Simulation summary

Q: What does transition-state theory on RPBE//r²SCAN+rVV10 give for the etch step (*Ge)(*GeH)2GeH + N2O(g) → (*GeH)2GeH-O-*Ge + N2(g) (N2O inserting O into the Ge-Ge back bond) on Ge(110), with one H on each top Ge atom (1.36 nm² cell) (remark: r2SCAN+rVV10 missed its lab check on barriers)?
A: The log10 of the reaction rate per free site in s⁻¹ from the gas phase at 1 Torr and 25 °C is -40.0, the log10 of the reaction rate per free site in s⁻¹ from the gas phase at 1 Torr and 250 °C is -21.3 and the log10 of the reaction rate per free site in s⁻¹ from the gas phase at 1 Torr and 600 °C is -11.1.

Q: What does r²SCAN ΔSCF give for an O atom (of a hydroxyl; neighbours Zn at 2.17 Å (which has 4 O), In at 2.20 Å (5 O), In at 2.34 Å (3 O); H at 1.009 Å; 1.01 Å from the defect) at interstitial H (charge -1; as a hydroxyl; nearest metals Zn at 2.2 Å, In at 2.4 Å, In at 2.5 Å, In at 2.7 Å and In at 3.1 Å) in amorphous In-Zn-O with In:Zn = 5:1 (remark: a learned potential made the glass; the structure isn't a minimum in HSE06; it may ionize in a larger cell; metals trap two of the electrons, and in HSE06 such forms are almost never as stable as charge +1; includes a lasting rearrangement of the glass; without the cell's charged background, about 0.2 eV higher per unit of positive charge)?
A: The O 1s core-level binding energy shift relative to the O average in the defect-free film is 1.23 eV.

Task: estimate the r2SCAN result for interstitial Na in HfC in Fm-3m.
Answer: q_Bader(Na) 0.69 e, Na magnetic moment 0 μB, relaxation volume 16.6 Å^3, d_min(Na-C) 2.13 Å and d_min(Na-Hf) 2.28 Å

Task: estimate the r²SCAN on r²SCAN+rVV10 geometries result for one N2 molecule in glassy Na2Si2O5 (at one cell's lowest site, centred 2.92 Å from the nearest atom of the undisturbed glass, closest contact N to Na 2.46 Å) (remark: not checked against measurements; a learned potential made the glass; bonds of the glass change).
Answer: E_sol (vs. free gas, < 0 if bound) -0.10 eV

Q: What does PBEsol on HSE06 geometries give for the Va_In-Hf_In complex in cubic In2O3 (charge -1, spin 1/2, on the In site with 6 O at a mean 2.18 Å and the In site with 6 O at a mean 2.19 Å, about C1 symmetry, nucleus: O with 4 In at 2.16 to 2.22 Å, 2.66 Å from the atom with the most spin) (remark: this charge is never the stable one; the sign means little, as η is near 1)?
A: The ¹⁷O nuclear quadrupole coupling e²Qq/h is -1.29 MHz.

Task: estimate the r²SCAN+rVV10 result for an O vacancy near the interface of amorphous SiO2 on one-layer MoS2 (5.1 Å into the amorphous SiO2 from interface 1, at a site bonded to 2 Si, Fermi level at the VBM of monolayer MoS2, against O2 molecules) (remark: one site in one model; not converged with the cell's size; not checked against measurements).
Answer: ΔHf (q = +2) 5.40 eV

Task: estimate the r²SCAN+rVV10 result for rock salt ZnO with Na on 16.7% of the cation sites and Y on 16.7% of the cation sites (stress-free, one quasi-random Zn32Na8Y8O48 cell) (remark: this method missed its lab check).
Answer: energy relative to the wurtzite-type (B4) structure -36.5 meV per formula unit

Task: estimate the rev-vdW-DF2 result for hexafluoroacetylacetone (enol) adsorbed on bare TiN(111), ending in Ti (coverage 1.08 per nm², intact) (remark: the same calculation in r2SCAN+rVV10 missed its lab check; may include a change of the slab's magnetic state; at best metastable, as a reacted form is lower in r2SCAN+rVV10).
Answer: adsorption energy (negative if bound) -5.07 eV